{"compound": "niobium tetratelluride (NbTe₄)", "space_group": "C2/c, No. 15", "system": "Pb-on-Nb substitution, substituted fraction x = 1/6", "method": "r²SCAN", "remark": "doubtful: it includes the strain energy of another functional's geometry", "substitution energy E_sub [eV]": 2.40}
{"compound": "SrLaRh₅As₂", "space_group": "P4/mmm, No. 123", "system": "Ce-on-La substitution, substituted fraction x = 1/4", "method": "PET-OMat-S (machine-learned potential)", "substitution energy E_sub [eV]": -0.82}
{"compound": "Hf₄NiSn", "space_group": "P4/mcc, No. 124", "system": "Ge-on-Sn substitution, substituted fraction x = 1/4", "method": "SevenNet-l3i5 (machine-learned potential)", "substitution energy E_sub [eV]": -1.06}
{"compound": "Zr2Al2Si2C5", "space_group": "R-3m", "system": "O substituting for C (4-fold site), 1 in 15", "method": "r2SCAN+D3(BJ)", "substitution energy E_sub [eV]": -2.59}
{"compound": "SrZnC₂N₄", "space_group": "P2₁/m, No. 11", "system": "Si-on-C substitution (site 1 of 2), substituted fraction x = 1/8", "method": "SevenNet-l3i5 (machine-learned potential)", "substitution energy E_sub [eV]": 1.84}
{"compound": "SrGe₃", "space_group": "I4/mmm, No. 139", "system": "Ga-on-Ge substitution (site 2 of 2), substituted fraction x = 1/24", "method": "r²SCAN", "substitution energy E_sub [eV]": -0.13}
{"compound": "MgWPt₂", "space_group": "P4/mmm, No. 123", "system": "Pb-on-Mg substitution, substituted fraction x = 1/8", "method": "PBEsol", "remark": "doubtful", "substitution energy E_sub [eV]": 1.90}
{"compound": "Ti₄Co₇Ge₆", "space_group": "Im-3m, No. 229", "system": "Mo-on-Ti substitution, substituted fraction x = 1/8", "method": "r²SCAN", "remark": "doubtful: the cells may be in different spin or electronic states, so their differences needn't come from the stated change", "substitution energy E_sub [eV]": 1.90}
{"compound": "WMoSTe3", "space_group": "Cm", "system": "As substituting for Te (site 1 of 3), 1 in 12", "method": "HSE06", "remark": "doubtful: it includes the strain energy of another functional's geometry", "substitution energy E_sub [eV]": 0.87}
{"compound": "Pd₄Zn₂GaSn", "space_group": "P4/mmm, No. 123", "system": "Cd-on-Zn substitution (14-fold site), substituted fraction x = 1/8", "method": "PBEsol", "substitution energy E_sub [eV]": 0.14}
{"compound": "Nb5Si3", "space_group": "P63/mcm", "system": "Co substituting for Si, 1 in 12", "method": "PET-OMat-S (machine-learned potential)", "substitution energy E_sub [eV]": 1.38}
{"compound": "NiCu2Al3", "space_group": "P4/mmm", "system": "Au substituting for Cu, 1 in 8", "method": "MS-B86bl", "remark": "doubtful: it includes the strain energy of another functional's geometry", "substitution energy E_sub [eV]": -0.26}
{"compound": "PdBi₂MnO₆", "space_group": "R3, No. 146", "system": "Fe-on-Mn substitution, substituted fraction x = 1/4", "method": "MS-B86bl", "remark": "not the ground state; doubtful: it includes the strain energy of another functional's geometry", "substitution energy E_sub [eV]": 0.90}
{"compound": "ZrAuGe₂", "space_group": "P4/mmm, No. 123", "system": "Li-on-Au substitution, substituted fraction x = 1/8", "method": "PBEsol", "substitution energy E_sub [eV]": -0.09}
{"compound": "ordered In₀.₇₅Al₀.₂₅N", "space_group": "P3m1, No. 156", "system": "Pb-on-In substitution (site 1 of 6), substituted fraction x = 1/18", "method": "rVV10", "remark": "doubtful: it includes the strain energy of another functional's geometry", "substitution energy E_sub [eV]": 1.79}
{"compound": "CdAl₄As₄S", "space_group": "R3m, No. 160", "system": "Zn-on-Al substitution (site 3 of 4), substituted fraction x = 1/16", "method": "LDA", "remark": "doubtful: it includes the strain energy of another functional's geometry", "substitution energy E_sub [eV]": 1.62}
{"compound": "beta-GaSe", "space_group": "P63/mmc", "system": "Au substituting for Ga, 1 in 16", "method": "r2SCAN+D3(BJ)", "remark": "doubtful: it includes the strain energy of another functional's geometry", "substitution energy E_sub [eV]": 2.21}
{"compound": "LiLaPtSn", "space_group": "F-43m, No. 216", "system": "Ni-on-Pt substitution, substituted fraction x = 1/8", "method": "PBEsol", "substitution energy E_sub [eV]": 1.24}
{"compound": "Ti₄Pt₃NiGe₄", "space_group": "R3m, No. 160", "system": "Co-on-Ni substitution, substituted fraction x = 1/4", "method": "MACE-MPA-0 (machine-learned potential)", "substitution energy E_sub [eV]": -0.15}
{"compound": "InNiBi", "space_group": "F-43m", "system": "Pt substituting for Ni, 1 in 8", "method": "r²SCAN", "substitution energy E_sub [eV]": -0.88}
{"compound": "VAu₃", "space_group": "I4/mmm, No. 139", "system": "Ni-on-Au substitution (site 1 of 2), substituted fraction x = 1/24", "method": "r²SCAN", "substitution energy E_sub [eV]": 0.37}
{"compound": "distrontium stannate (Sr₂SnO₄)", "space_group": "P4₂/ncm, No. 138", "system": "S-on-O substitution (site 2 of 3), substituted fraction x = 1/16", "method": "r2SCAN+rVV10", "substitution energy E_sub [eV]": 4.05}
{"compound": "ScNi₄Ga", "space_group": "F-43m, No. 216", "system": "Au-on-Ni substitution, substituted fraction x = 1/16", "method": "r²SCAN", "substitution energy E_sub [eV]": 0.44}
{"compound": "Pt₅Pd₃", "space_group": "R-3m, No. 166", "system": "Au-on-Pd substitution, substituted fraction x = 1/12", "method": "r²SCAN", "substitution energy E_sub [eV]": 0.20}